Relaxed structures from a DFT study of interstitial N at the 1/2⟨111⟩ edge dislocation in Ta (Im-3m)

They can include metastable forms and reference structures, such as a clean host or a free molecule. Learned potentials proposed many of the starting structures, and made any amorphous part.

The defect in the dipole's cell (NTa414), relaxed in PBEsol with the first 234 atoms held:
415
Lattice="32.7401 0 0 0.522 27.8847 -2.6796 0 0 8.0389" pbc="T T T"
Ta 20.108 17.491 -1.393
Ta 17.391 17.65 -1.373
Ta 11.855 17.828 -1.352
Ta 14.636 17.769 -1.359
Ta 17.66 22.333 -1.36
Ta 14.77 22.425 -1.352
Ta 11.891 22.471 -1.352
Ta 8.977 27.024 -1.365
Ta 9.064 17.816 -1.35
Ta 17.841 26.846 -1.341
Ta 11.919 27.045 -1.347
Ta 14.866 26.98 -1.337
Ta 6.184 5.792 -0.051
Ta 9.29 5.956 -0.074
Ta 5.526 10.532 -0.064
Ta 8.22 10.731 -0.057
Ta 19.358 19.932 -0.06
Ta 21.366 0.99 -0.026
Ta 18.372 1.148 -0.014
Ta 15.372 1.312 -0.002
Ta 9.433 1.44 -0.022
Ta 12.394 1.43 0
Ta 24.4 5.441 -0.013
Ta 27.278 5.415 -0.011
Ta 0.31 5.53 -0.017
Ta 21.514 5.519 -0.007
Ta 3.221 5.647 -0.031
Ta 18.609 5.633 0.006
Ta 15.654 5.775 0.022
Ta 24.496 10.09 -0.008
Ta 27.282 10.057 -0.012
Ta 30.071 10.093 -0.016
Ta 21.73 10.191 0.004
Ta 32.836 10.195 -0.029
Ta 2.827 10.346 -0.049
Ta 18.999 10.337 0.022
Ta 16.301 10.52 0.037
Ta 13.612 10.721 0.035
Ta 10.917 10.816 -0.008
Ta 21.826 14.964 -0.037
Ta 19.126 15.146 -0.025
Ta 16.416 15.313 -0.011
Ta 8.166 15.443 -0.017
Ta 13.68 15.44 -0.005
Ta 10.923 15.487 -0.01
Ta 13.757 20.134 -0.019
Ta 16.574 20.053 -0.031
Ta 10.927 20.164 -0.012
Ta 19.754 24.496 -0.009
Ta 16.786 24.638 0.001
Ta 13.852 24.733 -0.004
Ta 10.933 24.766 -0.014
Ta 12.561 5.95 0.053
Ta 7.46 8.271 1.176
Ta 10.058 8.4 1.231
Ta 23.382 3.18 1.318
Ta 20.44 3.291 1.316
Ta 17.459 3.445 1.331
Ta 5.379 3.523 1.317
Ta 14.437 3.62 1.349
Ta 8.407 3.675 1.308
Ta 11.422 3.705 1.332
Ta 26.337 7.727 1.329
Ta 29.168 7.74 1.324
Ta 23.509 7.775 1.338
Ta 31.992 7.807 1.313
Ta 2.052 7.918 1.29
Ta 4.8 8.064 1.252
Ta 23.611 12.481 1.321
Ta 20.884 12.626 1.33
Ta 18.179 12.797 1.345
Ta 7.261 13.045 1.297
Ta 10 13.134 1.318
Ta 18.301 17.601 1.3
Ta 15.557 17.735 1.316
Ta 9.994 17.827 1.328
Ta 12.784 17.816 1.326
Ta 18.628 22.294 1.314
Ta 15.732 22.398 1.326
Ta 9.971 22.469 1.326
Ta 12.85 22.462 1.329
Ta 18.84 26.792 1.334
Ta 15.854 26.941 1.343
Ta 9.959 27.041 1.319
Ta 12.899 27.032 1.338
Ta 20.7 7.869 1.353
Ta 17.931 8 1.388
Ta 15.235 8.176 1.435
Ta 15.479 12.982 1.357
Ta 12.756 13.113 1.352
Ta 12.629 8.385 1.503
Ta 4.202 5.692 2.644
Ta 7.202 5.856 2.614
Ta 10.363 5.958 2.646
Ta 1.011 10.242 2.645
Ta 3.728 10.404 2.624
Ta 6.424 10.602 2.617
Ta 9.121 10.777 2.63
Ta 17.507 20.017 2.642
Ta 19.371 1.094 2.661
Ta 16.371 1.258 2.674
Ta 7.45 1.376 2.654
Ta 13.385 1.398 2.68
Ta 10.42 1.453 2.664
Ta 25.359 5.426 2.667
Ta 28.238 5.42 2.67
Ta 22.477 5.488 2.669
Ta 1.277 5.566 2.659
Ta 19.581 5.592 2.681
Ta 16.645 5.724 2.694
Ta 13.601 5.907 2.734
Ta 25.423 10.071 2.669
Ta 28.213 10.061 2.667
Ta 30.996 10.12 2.661
Ta 22.649 10.151 2.679
Ta 19.905 10.285 2.695
Ta 17.199 10.456 2.713
Ta 14.51 10.66 2.716
Ta 11.815 10.803 2.696
Ta 20.026 15.087 2.65
Ta 17.322 15.259 2.665
Ta 14.595 15.405 2.675
Ta 9.084 15.467 2.664
Ta 11.843 15.481 2.672
Ta 14.699 20.112 2.657
Ta 11.871 20.161 2.666
Ta 17.771 24.595 2.679
Ta 14.828 24.707 2.678
Ta 11.906 24.763 2.67
Ta 8.321 8.349 3.827
Ta 5.696 8.124 3.917
Ta 21.424 3.248 3.995
Ta 18.457 3.39 4.005
Ta 6.389 3.582 3.99
Ta 15.448 3.561 4.022
Ta 9.412 3.696 3.997
Ta 12.428 3.689 4.02
Ta 27.281 7.724 4.008
Ta 0.189 7.84 3.988
Ta 21.633 7.833 4.026
Ta 24.45 7.754 4.015
Ta 30.111 7.757 4.001
Ta 2.975 7.963 3.957
Ta 10.906 8.393 4.021
Ta 24.526 12.447 4
Ta 21.789 12.573 4.006
Ta 19.079 12.739 4.021
Ta 5.456 12.93 3.983
Ta 16.379 12.921 4.033
Ta 8.17 13.087 3.979
Ta 10.92 13.139 4.009
Ta 13.668 13.081 4.038
Ta 19.207 17.548 3.973
Ta 16.476 17.695 3.991
Ta 10.925 17.831 4.008
Ta 13.711 17.797 4.004
Ta 19.601 22.253 3.99
Ta 13.809 22.446 4.009
Ta 16.695 22.367 4.003
Ta 10.931 22.473 4.006
Ta 19.839 26.737 4.01
Ta 16.845 26.896 4.022
Ta 10.939 27.048 4.005
Ta 13.882 27.01 4.021
Ta 18.849 7.953 4.055
Ta 16.126 8.109 4.093
Ta 13.497 8.335 4.184
Ta 20.37 1.039 5.337
Ta 17.372 1.202 5.349
Ta 8.444 1.413 5.335
Ta 26.318 5.417 5.347
Ta 29.198 5.43 5.35
Ta 23.439 5.462 5.347
Ta 32.085 5.498 5.346
Ta 2.246 5.605 5.333
Ta 5.189 5.74 5.317
Ta 8.249 5.922 5.276
Ta 26.352 10.06 5.348
Ta 29.143 10.073 5.346
Ta 31.918 10.155 5.336
Ta 1.921 10.292 5.318
Ta 4.627 10.466 5.299
Ta 7.32 10.672 5.3
Ta 10.018 10.806 5.327
Ta 20.926 15.027 5.326
Ta 18.225 15.203 5.339
Ta 10.004 15.482 5.346
Ta 18.436 19.977 5.312
Ta 12.814 20.15 5.343
Ta 15.638 20.085 5.333
Ta 9.983 20.16 5.349
Ta 9.961 24.76 5.342
Ta 11.407 1.449 5.353
Ta 14.378 1.357 5.36
Ta 20.549 5.554 5.356
Ta 17.63 5.677 5.368
Ta 14.644 5.837 5.394
Ta 11.507 5.959 5.377
Ta 23.571 10.117 5.355
Ta 20.815 10.236 5.369
Ta 18.097 10.394 5.388
Ta 15.404 10.589 5.397
Ta 12.712 10.77 5.39
Ta 15.508 15.362 5.352
Ta 12.762 15.465 5.354
Ta 18.76 24.547 5.355
Ta 15.805 24.675 5.359
Ta 12.879 24.753 5.352
Ta 9.189 8.391 6.52
Ta 3.892 8.011 6.624
Ta 6.586 8.191 6.572
Ta 22.405 3.211 6.675
Ta 19.451 3.338 6.679
Ta 4.373 3.466 6.682
Ta 16.456 3.501 6.696
Ta 7.401 3.637 6.664
Ta 10.419 3.708 6.684
Ta 13.432 3.663 6.708
Ta 25.393 7.737 6.691
Ta 28.225 7.728 6.686
Ta 22.569 7.802 6.701
Ta 31.052 7.78 6.677
Ta 1.123 7.877 6.66
Ta 19.771 7.909 6.722
Ta 22.698 12.524 6.682
Ta 19.98 12.682 6.695
Ta 17.279 12.858 6.708
Ta 6.357 12.991 6.659
Ta 14.575 13.037 6.719
Ta 9.083 13.117 6.666
Ta 11.839 13.132 6.7
Ta 17.023 8.051 6.76
Ta 14.357 8.252 6.83
Ta 11.758 8.401 6.805
Ta 25.484 17.111 -1.38
Ta 22.797 17.292 -1.393
Ta 23.564 22.048 -1.389
Ta 20.581 22.211 -1.37
Ta 32.932 22.176 -1.378
Ta 3.221 22.287 -1.356
Ta 6.125 22.39 -1.358
Ta 9.011 22.457 -1.356
Ta 23.836 26.529 -1.359
Ta 32.745 26.61 -1.357
Ta 20.839 26.683 -1.352
Ta 3.025 26.777 -1.361
Ta 6.022 26.925 -1.372
Ta 28.176 17.054 -1.302
Ta 30.882 17.192 -1.308
Ta 0.819 17.446 -1.325
Ta 3.532 17.606 -1.337
Ta 6.285 17.733 -1.349
Ta 26.627 21.934 -1.34
Ta 26.812 26.436 -1.349
Ta 29.771 26.484 -1.335
Ta 29.7 21.889 -1.044
Ta 24.701 19.544 -0.173
Ta 22.076 19.775 -0.088
Ta 27.274 0.835 -0.007
Ta 24.33 0.873 -0.024
Ta 30.216 0.895 0.003
Ta 0.449 1.022 0.001
Ta 3.456 1.177 -0.015
Ta 6.459 1.335 -0.026
Ta 30.159 5.447 -0.01
Ta 27.283 14.737 -0.004
Ta 24.536 14.803 -0.036
Ta 30.035 14.785 0.023
Ta 32.751 14.963 0.003
Ta 2.714 15.147 -0.004
Ta 5.425 15.317 -0.018
Ta 27.295 19.521 0.014
Ta 2.485 19.931 -0.001
Ta 5.28 20.044 -0.011
Ta 8.099 20.129 -0.011
Ta 25.775 24.212 0.002
Ta 28.773 24.231 0.032
Ta 22.765 24.329 -0.02
Ta 31.826 24.341 0.014
Ta 2.111 24.489 -0.043
Ta 5.088 24.63 -0.036
Ta 8.019 24.724 -0.026
Ta 32.496 19.765 0.051
Ta 29.879 19.443 0.21
Ta 26.302 3.125 1.327
Ta 29.218 3.146 1.337
Ta 32.149 3.229 1.34
Ta 2.374 3.361 1.33
Ta 26.362 12.404 1.327
Ta 29.123 12.414 1.335
Ta 31.873 12.52 1.332
Ta 1.854 12.688 1.317
Ta 4.556 12.866 1.305
Ta 26.381 17.082 1.315
Ta 23.692 17.221 1.29
Ta 21.004 17.428 1.285
Ta 1.735 17.493 1.347
Ta 4.455 17.646 1.338
Ta 7.21 17.768 1.328
Ta 24.608 21.975 1.276
Ta 1.305 22.209 1.312
Ta 21.566 22.164 1.308
Ta 4.212 22.324 1.31
Ta 7.093 22.416 1.318
Ta 24.822 26.494 1.324
Ta 30.767 26.528 1.343
Ta 21.839 26.629 1.326
Ta 1.037 26.688 1.311
Ta 4.044 26.839 1.311
Ta 7.015 26.967 1.308
Ta 29.068 17.079 1.402
Ta 31.776 17.267 1.371
Ta 27.826 21.947 1.423
Ta 31.011 22.013 1.362
Ta 27.791 26.447 1.353
Ta 25.574 19.492 2.512
Ta 22.725 14.9 2.641
Ta 22.967 19.708 2.57
Ta 20.274 19.886 2.609
Ta 32.888 24.446 2.625
Ta 3.123 24.553 2.635
Ta 6.065 24.668 2.646
Ta 22.357 0.945 2.653
Ta 25.31 0.856 2.66
Ta 28.25 0.851 2.679
Ta 31.202 0.935 2.681
Ta 1.455 1.081 2.672
Ta 4.46 1.236 2.659
Ta 31.121 5.472 2.668
Ta 28.199 14.74 2.686
Ta 25.446 14.772 2.651
Ta 30.945 14.832 2.701
Ta 0.911 15.028 2.679
Ta 3.613 15.204 2.67
Ta 6.335 15.366 2.661
Ta 0.69 19.795 2.687
Ta 3.425 19.968 2.678
Ta 6.218 20.077 2.671
Ta 9.041 20.147 2.669
Ta 26.803 24.194 2.693
Ta 29.841 24.219 2.692
Ta 23.773 24.266 2.658
Ta 20.752 24.442 2.668
Ta 8.989 24.746 2.659
Ta 28.136 19.516 2.821
Ta 30.751 19.578 2.81
Ta 32.239 22.11 3.785
Ta 25.658 21.926 3.948
Ta 27.275 3.122 4.01
Ta 24.356 3.155 4
Ta 30.192 3.17 4.018
Ta 0.393 3.268 4.02
Ta 3.372 3.414 4.007
Ta 27.282 12.397 4.011
Ta 30.043 12.441 4.016
Ta 32.784 12.574 4.006
Ta 2.756 12.747 3.992
Ta 27.283 17.065 4.022
Ta 24.586 17.157 3.972
Ta 21.902 17.364 3.963
Ta 2.634 17.548 4.032
Ta 5.368 17.694 4.015
Ta 8.135 17.795 4.008
Ta 22.555 22.112 3.977
Ta 2.322 22.254 3.989
Ta 5.173 22.359 3.999
Ta 8.051 22.439 4.002
Ta 25.831 26.448 4.006
Ta 28.804 26.433 4.044
Ta 22.843 26.572 4.002
Ta 31.766 26.574 4.023
Ta 2.034 26.734 4
Ta 5.033 26.882 3.987
Ta 7.997 26.999 3.991
Ta 29.984 17.142 4.066
Ta 32.678 17.373 4.052
Ta 29.17 21.9 4.129
Ta 23.833 19.63 5.215
Ta 26.288 0.844 5.348
Ta 23.342 0.908 5.336
Ta 2.456 1.13 5.349
Ta 5.461 1.288 5.337
Ta 26.362 14.748 5.342
Ta 23.627 14.845 5.32
Ta 4.512 15.266 5.346
Ta 7.248 15.409 5.341
Ta 26.416 19.477 5.26
Ta 21.179 19.836 5.279
Ta 24.794 24.216 5.335
Ta 1.128 24.449 5.327
Ta 21.757 24.386 5.342
Ta 4.099 24.587 5.329
Ta 7.042 24.697 5.331
Ta 29.232 0.866 5.366
Ta 32.195 0.98 5.364
Ta 29.12 14.76 5.376
Ta 31.848 14.894 5.373
Ta 1.805 15.098 5.358
Ta 31.532 19.828 5.434
Ta 1.544 19.895 5.373
Ta 4.336 20.013 5.358
Ta 7.154 20.106 5.352
Ta 27.822 24.156 5.372
Ta 30.845 24.187 5.382
Ta 28.964 19.4 5.549
N 31.052 22.012 5.454
Ta 25.331 3.132 6.684
Ta 28.247 3.127 6.694
Ta 31.17 3.198 6.698
Ta 1.382 3.314 6.695
Ta 25.443 12.418 6.682
Ta 28.203 12.401 6.692
Ta 30.959 12.475 6.694
Ta 0.95 12.631 6.681
Ta 3.656 12.806 6.667

The defect in the perfect supercell (NTa216), relaxed in PBEsol with the first 30 atoms held:
217
Lattice="22.7373 0 0 11.3687 20.8855 4.0194 0 0 8.0389" pbc="T T T"
Ta 14.211 0 0
Ta 15.158 0 2.68
Ta 15.158 4.641 2.68
Ta 15.158 9.283 2.68
Ta 12.316 13.924 2.68
Ta 15.158 13.924 2.68
Ta 18 13.924 2.68
Ta 14.211 11.603 4.019
Ta 19.895 16.244 4.019
Ta 31.264 16.244 4.019
Ta 16.106 0 5.359
Ta 13.263 13.924 5.359
Ta 16.106 13.924 5.359
Ta 24.632 18.565 5.359
Ta 27.474 18.565 5.359
Ta 15.158 2.321 6.699
Ta 15.158 6.962 6.699
Ta 15.158 11.603 6.699
Ta 9.474 16.244 6.699
Ta 20.843 16.244 6.699
Ta 14.211 13.924 8.039
Ta 17.053 13.924 8.039
Ta 25.58 18.565 8.039
Ta 28.422 18.565 8.039
Ta 16.106 11.603 9.379
Ta 10.421 16.244 9.379
Ta 21.79 16.244 9.379
Ta 23.685 18.565 10.719
Ta 26.527 18.565 10.719
Ta 29.369 18.565 10.719
Ta 1.855 2.235 1.335
Ta 4.723 2.303 1.318
Ta 7.564 2.338 1.333
Ta 10.411 2.321 1.342
Ta 13.26 2.32 1.341
Ta 16.099 2.321 1.338
Ta 18.933 2.317 1.335
Ta 21.759 2.298 1.326
Ta 13.27 6.959 1.345
Ta 16.109 6.964 1.339
Ta 7.668 6.98 1.365
Ta 10.444 6.961 1.352
Ta 4.948 7.216 1.503
Ta 23.666 4.618 2.638
Ta 3.786 4.684 2.586
Ta 6.633 0.013 2.673
Ta 9.473 0 2.68
Ta 12.313 0.001 2.679
Ta 9.474 4.639 2.687
Ta 12.316 4.636 2.684
Ta 17.993 4.644 2.673
Ta 20.83 4.643 2.667
Ta 6.64 4.661 2.702
Ta 6.668 9.328 2.723
Ta 9.5 9.291 2.696
Ta 12.324 9.283 2.687
Ta 18.004 9.282 2.679
Ta 20.854 9.28 2.68
Ta 23.694 9.278 2.685
Ta 26.523 9.358 2.739
Ta 9.477 13.928 2.683
Ta 20.841 13.923 2.68
Ta 23.681 13.925 2.684
Ta 26.522 13.939 2.686
Ta 29.37 13.942 2.688
Ta 2.833 2.3 3.98
Ta 5.669 2.335 4.003
Ta 8.511 2.325 4.018
Ta 11.359 2.321 4.021
Ta 14.206 2.321 4.02
Ta 17.044 2.321 4.014
Ta 19.877 2.319 4.007
Ta 22.717 2.305 3.987
Ta 11.373 6.956 4.033
Ta 14.214 6.96 4.022
Ta 17.054 6.964 4.018
Ta 19.901 6.966 4.011
Ta 22.753 6.961 3.996
Ta 25.597 6.976 4.032
Ta 8.532 11.609 4.029
Ta 11.375 11.605 4.024
Ta 17.055 11.603 4.019
Ta 19.897 11.603 4.021
Ta 22.735 11.601 4.021
Ta 25.574 11.618 4.042
Ta 28.425 11.632 4.046
Ta 11.368 16.237 4.018
Ta 14.213 16.236 4.017
Ta 17.057 16.242 4.017
Ta 22.734 16.245 4.021
Ta 25.575 16.248 4.022
Ta 28.418 16.251 4.022
Ta 5.71 6.984 4.125
Ta 8.542 6.965 4.051
Ta 4.72 4.627 5.347
Ta 18.943 4.647 5.346
Ta 21.774 4.638 5.328
Ta 24.607 4.619 5.253
Ta 13.267 18.547 5.348
Ta 7.582 0.002 5.358
Ta 10.419 0 5.358
Ta 13.262 0 5.36
Ta 18.942 -0.002 5.354
Ta 7.564 4.642 5.383
Ta 10.416 4.636 5.368
Ta 13.262 4.639 5.362
Ta 16.103 4.643 5.357
Ta 7.599 9.298 5.392
Ta 10.439 9.284 5.372
Ta 13.273 9.282 5.364
Ta 16.111 9.282 5.359
Ta 18.958 9.282 5.358
Ta 21.806 9.278 5.361
Ta 24.647 9.268 5.375
Ta 27.484 9.303 5.399
Ta 10.424 13.925 5.36
Ta 18.949 13.924 5.36
Ta 21.789 13.921 5.361
Ta 24.626 13.924 5.368
Ta 27.47 13.935 5.37
Ta 30.318 13.932 5.365
Ta 10.417 18.553 5.355
Ta 16.112 18.557 5.352
Ta 18.95 18.569 5.357
Ta 21.79 18.567 5.358
Ta 30.312 18.562 5.36
Ta 3.793 2.245 6.64
Ta 6.623 2.325 6.694
Ta 9.463 2.323 6.699
Ta 12.312 2.321 6.699
Ta 17.992 2.321 6.692
Ta 20.816 2.312 6.683
Ta 23.649 2.275 6.655
Ta 23.677 6.942 6.677
Ta 6.651 6.985 6.741
Ta 9.486 6.96 6.712
Ta 12.323 6.959 6.706
Ta 18.001 6.967 6.695
Ta 20.842 6.964 6.692
Ta 6.642 11.633 6.715
Ta 9.488 11.611 6.705
Ta 12.325 11.605 6.702
Ta 18.003 11.602 6.7
Ta 20.843 11.603 6.699
Ta 23.684 11.59 6.706
Ta 26.526 11.614 6.719
Ta 12.318 16.24 6.697
Ta 15.162 16.241 6.696
Ta 18.003 16.244 6.697
Ta 23.682 16.244 6.701
Ta 26.523 16.247 6.702
Ta 29.367 16.249 6.702
Ta 12.305 20.856 6.683
Ta 15.159 20.874 6.679
Ta 29.36 20.883 6.697
Ta 32.197 20.878 6.693
Ta 3.793 6.919 6.793
Ta 2.631 4.387 7.876
Ta 8.521 0.007 8.039
Ta 11.365 0.003 8.038
Ta 17.046 -0.001 8.037
Ta 8.52 4.639 8.047
Ta 11.366 4.637 8.043
Ta 14.207 4.639 8.04
Ta 17.046 4.644 8.034
Ta 19.872 4.642 8.027
Ta 22.648 4.623 8.014
Ta 11.383 9.287 8.044
Ta 14.217 9.282 8.041
Ta 17.057 9.284 8.038
Ta 19.905 9.282 8.037
Ta 22.753 9.265 8.046
Ta 5.724 9.368 8.044
Ta 8.531 13.935 8.043
Ta 11.373 13.926 8.039
Ta 19.896 13.922 8.04
Ta 22.735 13.92 8.041
Ta 25.573 13.932 8.047
Ta 11.367 18.556 8.034
Ta 14.215 18.553 8.029
Ta 17.059 18.564 8.031
Ta 19.897 18.568 8.037
Ta 22.737 18.565 8.038
Ta 31.261 18.563 8.038
Ta 5.596 4.689 8.072
Ta 8.557 9.305 8.053
Ta 25.594 9.3 8.061
Ta 28.418 13.942 8.05
N 3.79 5.801 8.709
Ta 24.72 6.914 9.346
Ta 18.95 6.966 9.375
Ta 21.797 6.964 9.371
Ta 7.597 11.634 9.391
Ta 10.437 11.612 9.383
Ta 13.271 11.604 9.381
Ta 18.952 11.6 9.38
Ta 21.795 11.596 9.378
Ta 24.632 11.607 9.388
Ta 27.482 11.641 9.4
Ta 13.267 16.238 9.376
Ta 16.11 16.241 9.376
Ta 18.951 16.243 9.377
Ta 24.628 16.247 9.381
Ta 27.472 16.253 9.382
Ta 30.317 16.252 9.381
Ta 13.26 20.857 9.353
Ta 16.111 20.871 9.357
Ta 33.153 20.879 9.369
Ta 12.315 18.547 10.71
Ta 15.163 18.549 10.712
Ta 18.004 18.564 10.715
Ta 20.844 18.566 10.719
Ta 32.208 18.56 10.716
Ta 14.203 20.847 12.037
Ta 11.351 20.854 12.046
Ta 17.053 20.882 12.049
Ta 31.248 20.877 12.055
